DFT results

At the PBEsol+SOC level, Ni2 Pt1 Ru3 [P3m1] shows a density of states N(E) averaged over approximately E_F ± 0.2 eV of 1.296 states/eV per atom, a largest atomic spin magnetic moment of 0.569 μB and a largest absolute orbital contribution to an atom's magnetic moment of 0.057 μB.
At the GGA-PBEsol level, C3 Ta2 Ti1 V3 [P3m1] shows a lowest ω_opt(Γ) (< 0 if imaginary) of -58.28 cm⁻¹.
According to HSE12+SOC, Al1 In3 P3 Sb1 [Pmm2] has a cell volume per atom of 26 Å3/atom.
At the PET-OMat-S (machine-learned potential) level, Al1 W5 [P4/mmm] shows a cell volume per atom of 16 Å3/atom.